First-principles data

Si vacancy with added 3 H near the interface of Si₃N₄ on Si(001), z = 3.8 Å into Si, with z = 0 at interface 1; HSE06 (remark: one site in one model; includes a wider rearrangement of the stack; not checked against measurements); binding energy (positive if bound) relative to 3 free H atoms (Fermi level at the VBM of Si): 8.88 eV
Ga vacancy with added 3 H near the interface of Si3N4 on the polar faces of Al0.25Ga0.75N, interface 1: metal-face Al₀.₂₅Ga₀.₇₅N(0001)/Si₃N₄, 3.2 Å into Al₀.₂₅Ga₀.₇₅N; r2SCAN (remark: one site in one model; not checked against measurements); binding energy (positive if bound) relative to 3 free H atoms (charge 0 before and after): 13.77 eV; binding energy (positive if bound) relative to 3 free H atoms (Fermi level at mid-gap of Al0.25Ga0.75N): 13.43 eV; binding energy (positive if bound) relative to 3 free H atoms (Fermi level at the CBM of Al0.25Ga0.75N): 9.53 eV
Ga vacancy with added 3 H near the interface of pseudomorphic Al0.25Ga0.75N on GaN(0001), 4.2 Å into the Al0.25Ga0.75N from interface 1, the Ga face, (0001), of GaN against Al0.25Ga0.75N; HISS (remark: one site in one model; a broken-symmetry spin state; not checked against measurements); binding energy (positive if bound) relative to 3 free H atoms (charge +1 before and after): 14.04 eV